TASK run on Ge on Si's site near the interface of HfO2/SiO2 on Si(001), 0.7 Å into the amorphous SiO2 from interface 2, the first interface of SiO2 with HfO2, at a site bonded to 4 O (remark: one site in one model; one charge is only metastable; includes a wider rearrangement of the stack; not converged with the cell's size; the same calculation in HSE06 missed its lab check) finished: transition level above valence band of Si (0/-2) = -0.05 eV, transition level above valence band of Si (-1/-2) = -0.58 eV
LAK ΔSCF on r2SCAN geometries run on amorphous In-Zn oxide (In:Zn = 2:1), In atom (with a share of the trapped electrons; neighbours O at 2.14, 2.21, 2.22 and 2.32 Å; nearest metal In at 2.97 Å; 3.24 Å from the defect) at interstitial H (charge -1; as a hydroxyl; nearest metals Zn at 2.5 Å, Zn at 2.6 Å, In at 2.7 Å, In at 2.8 Å and In at 2.9 Å) (remark: not checked against measurements; a learned potential made the glass; metals trap two of the electrons, and in HSE06 such forms are almost never as stable as charge +1; includes a lasting rearrangement of the glass; without the cell's charged background, about 0.2 eV higher per unit of positive charge) finished: core-level In 3d binding-energy shift (relative to its element's mean in the defect-free film) = -0.05 eV
r2SCAN on r2SCAN+rVV10 geometries run on amorphous HfO₂ surface with F at an areal density of 6.7 atoms/nm², surface Hf atom (bonded to 5 F and O, and to Cl of the adsorbate; 1.8 Å below the adsorbate-free surface's top heavy atom) beside intact adsorbed ZrCl4, surface concentration Γ = 0.84 nm⁻² (remark: one small patch, and a learned potential made the glass; the surface is metastable, as it has a lower form; a bond of the surface opens) finished: Bader charge of Hf (ground state) = 2.73 e, Bader charge of Hf (with the core hole, counting its charge) = 2.93 e
r2SCAN+rVV10 run on Ru(C5H4C2H5)2 adsorbed on a bare Al(111) slab, molecularly adsorbed at 0.91 per nm² finished: shortest nonbonded distance from adsorbate H to surface Al = 2.93 Å
rev-vdW-DF2 run on CH₃N on the Al-terminated (101̄1) surface of Ni₂Al₃ (remark: this method missed its lab check) finished: formation energy (against CH4(g), NH3(g) and H2(g)) = -0.30 eV
transition-state theory on HSE06-D3(BJ)//r2SCAN+rVV10 with a ωB97M-V cluster correction run on Si(100)-(2×1), with one H on each dimer atom, reaction Si-H* + PCl3 → Si-PCl2* + HCl (ligand exchange on a hydrogen-ended surface), 1.18 nm² cell (remark: not checked against measurements; a lower path may exist) finished: log10 of the rate of crossing the barrier in s⁻¹ (from the gas at 1 Torr, per free site, 100 °C) = -25.1, log10 of the rate of crossing the barrier in s⁻¹ (from the gas at 1 Torr, per free site, 200 °C) = -19.4, log10 of the rate of crossing the barrier in s⁻¹ (from the gas at 1 Torr, per free site, 300 °C) = -15.7, log10 of the rate of crossing the barrier in s⁻¹ (from the gas at 1 Torr, per free site, 400 °C) = -13.0, log10 of the rate constant of crossing the barrier in s⁻¹ (from the adsorbed state, 100 °C) = -18.6, log10 of the rate constant of crossing the barrier in s⁻¹ (from the adsorbed state, 200 °C) = -12.0
r2SCAN with half a core hole run on amorphous ternary oxide containing indium and zinc in a mole ratio of 5 to 1, O atom (neighbours Zn at 2.06 Å (which has 4 O), In at 2.17 Å (5 O), In at 2.22 Å (6 O), In at 2.33 Å (5 O); 2.49 Å from the defect) at an O vacancy (charge 0; the missing O was bonded to 3 In and 1 Zn; nearest metals In at 2.1 Å, Zn at 2.1 Å, In at 2.1 Å, In at 2.4 Å and In at 3.8 Å) (remark: such values missed their lab check; a learned potential made the glass; it may ionize in a larger cell) finished: shift of the onset of the O K-edge absorption (relative to the same atom without the defect) = -0.33 eV, shift of the centroid of the O K-edge absorption (relative to the same atom without the defect) = -0.55 eV
DD-PBE0 on HSE06 geometries run on monoclinic ZrO₂, Al-for-Zr substitution adjacent to a Ge-for-Zr substitution (Al_Zr–Ge_Zr), charge 0, spin 1/2, about C1 symmetry, nucleus: Al with 6 O at 1.88 to 2.01 Å, part of the defect, 1.93 Å from the atom with the most spin (remark: a lower, rearranged state exists) finished: quadrupole coupling eQVzz/h of ²⁷Al = 3.80 MHz, net spin on the atom (in its Voronoi cell) = -0.007 electrons
transition-state theory on RPBE//r2SCAN+rVV10 run on α-cristobalite SiO2(101) with 4.9 single silanols per nm², reaction O-Ni(iPr-amd)* + H2S → O-Ni(SH)* + HiPr-amd (co-reactant's ligand exchange; following O-H* + Ni(iPr-amd)2 → O-Ni(iPr-amd)* + HiPr-amd; the grafted Ni is bonded to one O and one OH of the surface; iPr-amd = N,N'-diisopropylacetamidinato), 1.63 nm² cell (remark: r2SCAN+rVV10 missed its lab check on barriers; a lower path may exist; a spin crossing wasn't calculated; the reference surface isn't in its lowest form; the reference surface relaxed to a lower form) finished: log10 of the rate of crossing the barrier in s⁻¹ (from the gas at 1 Torr, per free site, 100 °C) = -7.8, log10 of the rate of crossing the barrier in s⁻¹ (from the gas at 1 Torr, per free site, 200 °C) = -5.9, log10 of the rate of crossing the barrier in s⁻¹ (from the gas at 1 Torr, per free site, 300 °C) = -4.7, log10 of the rate of crossing the barrier in s⁻¹ (from the gas at 1 Torr, per free site, 400 °C) = -3.8, log10 of the rate constant of crossing the barrier in s⁻¹ (from the adsorbed state, 100 °C) = -0.5, log10 of the rate constant of crossing the barrier in s⁻¹ (from the adsorbed state, 200 °C) = 2.3
LAK on r2SCAN geometries run on amorphous ternary oxide containing gallium and zinc in a mole ratio of 1 to 2, H atom (of a hydroxyl; nearest O at 1.038 and 1.42 Å; its O has Zn at 1.92 Å (which has 4 O), Zn at 2.01 Å (4 O), Zn at 2.09 Å (5 O)) at interstitial H (charge -1; as a hydroxyl; nearest metals Zn at 2.2 Å, Zn at 2.4 Å, Zn at 2.4 Å, Zn at 2.5 Å and Zn at 2.6 Å) (remark: such values missed their lab check, which had only other elements; a learned potential made the glass; metals trap two of the electrons, and in HSE06 such forms are almost never as stable as charge +1; includes a lasting rearrangement of the glass) finished: quadrupole coupling C_Q of ²H = 0.112 MHz, field-gradient asymmetry η = 0.20
r2SCAN on HSE06 geometries run on wurtzite GaN [P6₃mc], Nb-for-Ga substitution (Nb_Ga), charge +1, spin 1/2, about C1 symmetry, nucleus: Ga with 4 N at 1.92 to 1.97 Å, 3.24 Å from the atom with the most spin finished: quadrupole coupling eQVzz/h of ⁶⁹Ga = 12.9 MHz, net spin on the atom (in its Voronoi cell) = 0.010 electrons
r2SCAN+rVV10 run on one Zr atom on freestanding single-layer graphene hosting a DV(555-777) defect, adsorption site, 70-atom periodic sheet finished: work function (on the atom's side) = 3.70 eV
PBE0-D3(BJ)/SMD//B3LYP-D4 run on the aqueous cleavage of the Ti-O bond of Ti(OH)3-OTi(OH)3 (a cluster model of TiO2) by H3PO4, 1 further explicit water, etchant at 1 mol/L, a path on which the metal first binds the new group (remark: this method missed its lab check; includes the metal's uptake of water; the metal may hold too few waters; forms with a further bridge, which can be much lower, were left out) finished: Gibbs energy of the reactant complex relative to the separated reactants (25 °C) = -13.5 kJ/mol, Gibbs energy of the first transition state relative to the separated reactants (Ti-O forms, 25 °C) = -7.0 kJ/mol, Gibbs energy of the first intermediate relative to the separated reactants (with the bond whole and a new group other than water on the metal, 25 °C) = -37.9 kJ/mol, Gibbs energy of the second transition state relative to the separated reactants (H transfer, 25 °C) = 4.3 kJ/mol, Gibbs energy of the second intermediate relative to the separated reactants (with the bond whole and a new group other than water on the metal, 25 °C) = -10.7 kJ/mol, Gibbs energy of the third transition state relative to the separated reactants (Ti-O forms, 25 °C) = 7.6 kJ/mol
DFT (r2SCAN) run on amorphous In-Zn oxide (In:Zn = 1:2), O atom (bonded to 1 In and 3 Zn at 1.98 to 2.08 Å), defect-free, quenched sample 4 (remark: such values missed their lab check; a learned potential made the glass) finished: quadrupole coupling C_Q of ¹⁷O = 3.51 MHz, field-gradient asymmetry η = 0.79
DFT (r2SCAN) run on amorphous Ga-Zn oxide (Ga:Zn = 5:1), O atom (bonded to 2 Ga and 1 Zn at 1.80 to 2.11 Å), defect-free, quenched sample 7 (remark: such values missed their lab check; a learned potential made the glass) finished: quadrupole coupling C_Q of ¹⁷O = 4.62 MHz, field-gradient asymmetry η = 0.55
r2SCAN molecular dynamics run on AlN(0001) with 0.75 ML OH and 0.25 ML H₂O on top Al sites, recoil ejection of Al(OH) from the surface, T = 0 K, supercell area 1.00 nm², outward normal recoil of the whole Al(OH) species, with its Al atom 2.28 Å deeper than the topmost atom and 3 Al–N bonds to the surface (remark: not checked against measurements; may be off, as the trajectory didn't conserve energy well) finished: outward kinetic energy left to the Al(OH) once it has escaped (estimated after a recoil of 12.62 eV) = 0.35 eV